* CoSi<sub>2</sub> [Fm-3m], In on Si's site near Si on Co's site: RPBE (remark: not checked against measurements) formation energy relative to the In_Co substitution -0.38 eV